[transition-state theory on HSE06-D3(BJ)//r2SCAN+rVV10] amorphous SiO2 with 4.1 OH per 100 Å² of surface, reaction OctSH → C8H17S* + H* (by S-H scission, opening one of the surface's Si-O bonds; OctSH = 1-octanethiol), 2.90 nm² surface unit cell, gas-phase pressure of 10 Pa (remark: r2SCAN+rVV10 missed its lab check on sticking probabilities; a lower path may exist; one patch of a glass that a learned potential made; the slab has a lower form; with estimated vibrations): Arrhenius activation energy of the reaction from the adsorbed state (250 °C) = 1.84 eV, log10 of the rate constant of the reaction from the adsorbed state in s⁻¹ (250 °C) = -5.7, log10 of the reverse rate constant in s⁻¹ (250 °C) = 2.3, log10 of the forward rate per site in s⁻¹, ignoring the reverse reaction (250 °C) = -9.5